Computed values

With HSE06 hybrid DFT, we obtain for Mo replacing Ca in CaF2 in #225 (remark: this charge state isn't settled) a nearest-neighbour Mo–F distance, charge state -3 of 2.59 Å and a Δr(Mo) from the lattice site, q = -3 of 0.55 Å.
Calculations on interstitial Mo in alpha-AlF3 in R-3c with HSE06 hybrid DFT yield a nearest-neighbour Mo–F distance, charge state +4 of 1.95 Å, a nearest-neighbour Mo–F distance, charge state +3 of 2.04 Å, a nearest-neighbour Mo–F distance, charge state +2 of 2.05 Å, a nearest-neighbour Mo–F distance, charge state +1 of 2.11 Å, a nearest-neighbour Mo–F distance, charge state 0 of 2.03 Å and a nearest-neighbour Mo–F distance, charge state -1 of 2.08 Å.